Calculated properties

## O4Rh2Sr (I4_1, tetragonal)
r2SCAN meta-GGA results
net spin moment: 0.29 μB/atom

## La3Ge2 (P4/mbm)
r2SCAN meta-GGA results
net spin moment: 0.16 μB/atom

## Au6Ba12In (Im-3, cubic)
r2SCAN meta-GGA results
net spin moment: 0.02 μB/atom

## Cs2LaO12Pu3 (C2/m, monoclinic)
r2SCAN meta-GGA results
net spin moment: 0.00 μB/atom

## Co3MnO8 (P63mc)
r²SCAN+U results
net spin moment: 0.00 μB/atom

## AgMoO8S2 (C2/m, monoclinic)
r²SCAN+U results
net spin moment: 0.00 μB/atom

## Ba2CuIr3O12 (P-1, triclinic)
r²SCAN+U results
net spin moment: 0.01 μB/atom

## hcp holmium
B3LYP results
remark: 4f moments left out
net spin moment: 0.62 μB/atom
expt.: saturation moment per atom 10.34 μB (magnetization)

## Cl6Cu2Y (P-1, triclinic)
r²SCAN+U+rVV10 results
net spin moment: 0.00 μB/atom

## B2 TiCo (Pm-3m)
BEEF-vdW results
net spin moment: 0.45 μB/atom

## AsBa2 (Cmce, orthorhombic)
r²SCAN+rVV10 results
net spin moment: 0.00 μB/atom

## AlCa2Pd (R3m, rhombohedral)
r²SCAN+rVV10 results
net spin moment: 0.01 μB/atom

## MoPt2-type VPt2 (Immm)
vdW-DF2 results
net spin moment: 0.00 μB/atom

## AgBa3S9U2 (P3m1, trigonal)
r²SCAN+rVV10 results
net spin moment: 0.00 μB/atom

## Ba2Ir2SiSn (P4mm, tetragonal)
r²SCAN+rVV10 results
net spin moment: 0.00 μB/atom

## Cr3O10Sr4 (Cmce, orthorhombic)
r²SCAN+U results
net spin moment: 0.00 μB/atom

## Cs9GaO4 (I4/mcm, tetragonal)
r²SCAN+rVV10 results
net spin moment: 0.00 μB/atom

## α-dysprosium
HSE06+D3 results
remark: 4f moments left out
net spin moment: 0.64 μB/atom
expt.: saturation moment per atom 10.2 μB (extrapolated to 0 K)

## Ca4RhSn (C2/c, monoclinic)
r2SCAN meta-GGA results
net spin moment: 0.00 μB/atom

## AlInSr6 (I4/mmm, tetragonal)
r2SCAN meta-GGA results
net spin moment: 0.00 μB/atom

## Ba2GeIr2Si (P4mm, tetragonal)
r²SCAN+rVV10 results
net spin moment: 0.00 μB/atom

## B6Ba7BiO18 (R-3, rhombohedral)
r2SCAN meta-GGA results
net spin moment: 0.00 μB/atom

## Ba5Zn4 (C2/m)
r2SCAN meta-GGA results
net spin moment: 0.00 μB/atom

## RhSc3Si2Y3 (Amm2, orthorhombic)
r2SCAN meta-GGA results
net spin moment: 0.00 μB/atom

## Ba2Ca3Mg2 (Cmmm, orthorhombic)
r2SCAN meta-GGA results
net spin moment: 0.00 μB/atom

## AsSn2Sr5 (I4/mcm, tetragonal)
r2SCAN meta-GGA results
net spin moment: 0.00 μB/atom

## CuF6FrMn (P-1, triclinic)
r²SCAN+U results
net spin moment: 0.44 μB/atom

## C6Cs2LiMnN6 (C2/m, monoclinic)
r2SCAN meta-GGA results
net spin moment: 0.12 μB/atom

## Mn3AlO6 (P-1)
r²SCAN+U results
net spin moment: 0.55 μB/atom

## Mn2N (Cmcm)
r2SCAN meta-GGA results
net spin moment: 0.00 μB/atom

## AsFeORa (P4/nmm, tetragonal)
r2SCAN meta-GGA results
net spin moment: 0.07 μB/atom

## CePO4 (P21/c)
SCAN results
remark: in its own antiferromagnetic order
net spin moment: 0.00 μB/atom